Computed values

[DFT-PBE] Lu₄Mn₇Ge₆ (space group Im3̄m): net magnetization = 0.60 μ_B/atom
[MS2] HfVS₄, two-dimensional structure: net magnetization = 0.17 μ_B/atom
[DFT-PBEsol] Y₂MnCoO₆ (space group P6̄m2), biaxially strained by -2% in the (112̄0) plane (remark: not the ground state; doubtful: the cells may differ in a second way, such as a distortion that only some of them made, so their differences needn't come from the stated change): net magnetization = 0.59 μ_B/atom
[rSCAN] KRbCo₂F₆ (space group Fm3̄m): net magnetization = 0.00 μ_B/atom
[DFT-PBEsol] CuMnSb (space group I4̄m2), uniaxial [100] strain of -1.5%: net magnetization = 0.00 μ_B/atom
[LAK] Fe₂InP (space group P2₁): net magnetization = 1.01 μ_B/atom
[PBE+U] Sr₂Ni₇F₁₈ (space group P1̄): net magnetization = 0.07 μ_B/atom
[DFT-PBE] MnSn (space group P4/mmm): net magnetization = 1.69 μ_B/atom
[DFT-PBE] lithiophilite (lithium manganese phosphate) (remark: not the ground state): net magnetization = 0.71 μ_B/atom
[DFT-PBEsol] MnFe₄Co₃ (space group Pm), uniaxial [001] strain of -0.5%: net magnetization = 2.15 μ_B/atom
[DFT-PBE] WFe2 (space group P63/mmc) (remark: doubtful): net magnetization = 0.38 μ_B/atom
[DFT-PBE] VCr₂AlO₆ (space group R3), biaxially strained by -1% in the (0001) plane (remark: not the ground state): net magnetization = 0.80 μ_B/atom